Simulation summary

Compound, Space group, Case, Functional, Remark, Result
Pd3PbH, Pm-3m, -, r²SCAN, -, density 12.51 g/cm³; cohesive energy 3.73 eV/atom; states at Fermi level 0.607 per eV per atom
CdIn2O2Br4(201) surface, P21/c, -, r2SCAN+rVV10, -, surface energy 0.41 J/m2
Ba3Y2MoO9, P-1, -, r²SCAN, -, magnetic moment 0.00 μB/atom
IrSiPo, P21/c, (100) surface, r²SCAN, -, ionization potential 4.89 eV
TlSc5O8, C2/m, -, r²SCAN, -, magnetic moment 0.00 μB/atom
NdGaCl4(213) surface, I41/amd, -, r2SCAN+rVV10, perhaps lowered by a distortion, surface energy 0.23 J/m2
TiAlGe, Cmcm, -, r²SCAN, -, magnetic moment 0.00 μB/atom
Sr6TiSi5O18, C2, -, r2SCAN+rVV10, -, volume 15.0 Å³/atom
AgBiF4(111) surface, I41/amd, -, r²SCAN, -, surface energy 0.36 J/m2
TiO(NO3)2, Cmc21, -, r2SCAN+U+rVV10, -, shear modulus 10 GPa; Young's modulus 27 GPa
Mg2Se3S, R-3, -, SCAN, -, volume 21.5 Å³/atom
NaMgB13C, Ima2, -, r²SCAN, -, electronic permittivity by r2SCAN 7.71
ThPd5Cd2, I4/mmm, -, r²SCAN, -, volume 17.8 Å³/atom
Ta10MoB4C9, P-3m1, -, r²SCAN, -, density 13.48 g/cm³; cohesive energy 8.07 eV/atom; states at Fermi level 0.315 per eV per atom
Pd3Pt3BeTe2, P-62m, -, r²SCAN, -, shear modulus 17 GPa; Young's modulus 48 GPa
Eu3GaO(110) surface, I4/mcm, -, r²SCAN, -, surface energy 0.74 J/m2
BeZnP4, P41, -, r²SCAN, -, density 3.05 g/cm³; energy above competing phases 28 meV/atom; cohesive energy 3.48 eV/atom
AsP14S2, Pc, -, r2SCAN+rVV10, -, volume 21.4 Å³/atom
SrSeO3, P21/c, -, HSE, -, calculated band gap 5.90 eV
La2ON(100) surface, I41/amd, -, r2SCAN+rVV10, -, work function 2.28 eV
ZnInAl4As5Te, Pmn21, -, r²SCAN, -, formation energy -0.56 eV/atom
TaWTcC2N, P3m1, -, r²SCAN, -, bulk modulus 371 GPa
Ni6IrPd, Fm-3m, -, r²SCAN, -, largest atomic moment 0.92 μB; magnetisation 0.77 T; size of the spin polarisation at Fermi level 73 %; lead of parallel spins over the best other order 54 meV per magnetic atom
infinite-layer CaCuO2, -, -, HSE, -, volume 11.8 Å³/atom